First-principles data

LDA predicts that B₆N₅As in R32 (1.5 GPa) has a calculated direct gap E_g,dir of 1.635 eV.

SevenNet-0 (machine-learned potential) gives Co₂Pd in Immm (remark: doubtful: it relaxed to a cell whose proportions differ from the given one's by over 8%) a V/N of 12.8 Å^3/atom.